Calculated properties

Formula & Case & Functional & Remark & H-for-Ti substitution energy vs. ½ H$_2$(g) and bulk Ti [eV] \\
\hline
H_Ti in C49-TiSi$_2$(021) (Si termination, site depth 4.5 Å) & axes a < c < b, H sits at the side of the vacancy, whose formation is included & BEEF-vdW on rescaled rev-vdW-DF2 geometries & the same calculation in rev-vdW-DF2 missed its lab check on pure metals; the real surface would probably be partly covered by its own adatoms & 3.92 \\